Calculated properties

| formula | space group | case | functional | remark | net spin moment of the cell [μB] | largest spin moment on one atom [μB] |
|---|---|---|---|---|---|---|
| Zn2CdO3 | Cc, No. 9 | neutral vacancy on the cadmium sublattice (V_Cd), 36-atom host supercell | vdW-DF | doubtful: the moment doesn't fit the electron count, so bands are partly filled on this k-mesh | 1.866 | 0.265 |
| scheelite-type VScO4 | I41/a, No. 88 | substitutional gallium on the vanadium site (Ga_V), 1/8 substitution | r²SCAN+rVV10 | - | 2 | 0.304 |